crystal & symmetry & case & theory & remark & electron affinity [eV] \\
\hline
BiSbSeTe2 & C2/m & sheet, 1 layer & GGA-PBEsol & - & 4.4 \\
marcasite-type OsP2 (010) surface & - & 11.8 Å film & r²SCAN & - & 4.8 \\
PdTe2 & Pa-3 & (001) surface, 6.8 Å film & GGA-PBEsol & - & 4.8 \\
Al2PAs (100) surface & Pmn21 & 9.9 Å film & WC & - & 4.7 \\
Sc4S3Se3 & - & sheet & RPBE & - & 4.9 \\
Janus PtSSe & - & sheet, 1 layer & DFT-LDA & doubtful & 5.1 \\
As2Te3 & C2/m & sheet, 2 layers & r2SCAN+D3(BJ) & - & 4.2 \\
ZnSe & - & (10-10) film, about 10 Å thick & GGA-PBEsol & - & 4.0 \\
B4N3P (010) surface & Cm & 6.8 Å film & GGA-PBE & - & 4.5 \\
PbGeBr2I2 & P2/m & sheet, 1 layer & DFT-LDA & - & 4.4 \\
perovskite BaZrS3 (100) surface & Pnma & 14.2 Å film & vdW-DF-cx & - & 4.9 \\
Sn2GeSeTe2 (11-20) surface & P3m1 & 6.5 Å film & HSE06@PBE & - & 4.0 \\
PtTe2 & - & Bi substituting for Pt in a sheet, 1 in 12 & HSE & - & 4.8 \\
InGaSe2 & Cm & sheet, 2 layers & optB86b-vdW & - & 4.6 \\
zinc blende GaBi (110) surface & - & 4.6 Å film & WC & - & 3.6 \\
MnCoF4 & - & (100) film, about 10 Å thick ({110} on the underlying tetragonal axes), with Cl for the outermost F & PBE+U & - & 4.5 \\